Simulation summary

We ran DD-PBE0 on HSE06 geometries on substitutional Mg on the Al site next to substitutional Mg on the Al site (Mg_Al–Mg_Al) in sapphire (aluminium oxide) (charge -1, spin 1/2, about C1 symmetry, nucleus: O with 4 Al at 1.87 to 2.02 Å, 2.51 Å from the atom with the most spin) and found that its isotropic ¹⁷O hyperfine coupling a is -17.1 MHz, its axial ¹⁷O hyperfine coupling b (A∥ = a + 2b) is -17.7 MHz and its net spin on the atom (in its Voronoi cell) is 0.098 electrons.